Calculated properties

When a surface Cu atom (bonded to 8 Cu, and to C of the adsorbate; level with the adsorbate-free surface's top heavy atom; one of 4 alike) beside reacted W(CO)6 (split into C5O5W (on Cu) and CO (on Cu)) on bare Cu(100) (coverage 0.99 per nm²) is calculated with r2SCAN+rVV10 (remark: other products may be lower), the Cu-Cu bond length (min) is 2.45 Å, the upper end of the Cu–Cu bond-length range is 2.55 Å and the surface–adsorbate Cu–C bond length is 2.10 Å.